DFT results

vacant O site near the boundary between non-crystalline La2O3 and non-crystalline SiO2, 2.4 Å from interface 1 in a-La2O3, coordinated by 3 La
functional: hybrid DFT (HSE06)
remark: one site in one model; a lower structure may be missing; this method missed its lab check
(+2/+1) charge transition level above the a-La2O3 VBM: 3.20 eV
conduction band minimum of amorphous La2O3 minus the (+2/+1) charge transition level: 1.52 eV
(+2/+1) charge transition level above the a-SiO2 VBM: 5.29 eV
conduction band minimum of amorphous SiO2 minus the (+2/+1) charge transition level: 2.18 eV

missing O atom with 2 H atoms added, near the boundary of amorphous La2O3 on amorphous HfO2, distance from interface 1 into the amorphous HfO2: 0.5 Å
functional: DFT (r2SCAN)
remark: one site in one model; the passivant doesn't stay bonded at the defect; includes a wider rearrangement of the stack; its depth differs with its charge; the same calculation in HSE06 missed its lab check
(+4/+2) charge transition level above the a-La2O3 VBM: 1.58 eV